Simulation summary

Formula  Symmetry  Case  Method  Remark  Result
Pb₄SnS₂Se₃  Imm2  -  DFT (PBEsol)  doubtful: differences from other cells or methods may come from unequal k-meshes, smearings or other settings  highest zone-center phonon frequency of the computed cell 198.8 cm⁻¹
ZnAuAgSiTe₄  I-4  -  rev-vdW-DF2  -  highest zone-center phonon frequency of the computed cell 316.1 cm⁻¹; ΔE_mix vs. I-42m Au₂ZnSiTe₄ and I-42m Ag₂ZnSiTe₄ 0.804 meV/atom
AlLuBr₂Cl₄  P1  -  r²SCAN+D3(BJ)  -  highest zone-center phonon frequency of the computed cell 355.9 cm⁻¹; ΔE_mix vs. C2 LuAlCl₆ and C2 LuAlBr₆ 2.101 meV/atom
zincblende gallium(III) antimonide  -  -  DFT (PBEsol)  -  highest zone-center phonon frequency of the computed cell 219.3 cm⁻¹
AuGeAs  C2  -  r2SCAN meta-GGA  -  highest zone-center phonon frequency of the computed cell 262.8 cm⁻¹
BeHF  I2₁2₁2₁  -  HSE06 hybrid DFT  -  highest zone-center phonon frequency of the computed cell 2104 cm⁻¹; ΔE_mix vs. I-42d BeH₂ and I-42d BeF₂ 53.86 meV/atom
L10 PdPt  -  fixed MnPd cell  MACE-MPA-0 (machine-learned potential)  doubtful: it relaxed to a cell whose proportions differ from the given one's by over 8%  highest zone-center phonon frequency of the computed cell 183.7 cm⁻¹
GeS₂ (germanium(IV) sulfide)  P2₁/c  -  SevenNet-l3i5+D3(BJ) (machine-learned potential)  -  highest zone-center phonon frequency of the computed cell 418.1 cm⁻¹
AsSBr  P2₁/m  -  HSE06+D3  -  highest zone-center phonon frequency of the computed cell 382.2 cm⁻¹
zinc-blende MgSe  F-43m  -  r2SCAN meta-GGA  -  highest zone-center phonon frequency of the computed cell 274.3 cm⁻¹
BiSnBa₂  P4/mmm  -  PET-OMat-S (machine-learned potential)  -  highest zone-center phonon frequency of the computed cell 110.9 cm⁻¹
AlInMgSe₃S  P1  -  r2SCAN meta-GGA  -  highest zone-center phonon frequency of the computed cell 421.8 cm⁻¹; ΔE_mix vs. I-4 MgInAlSe₄ and I-4 MgInAlS₄ 2.520 meV/atom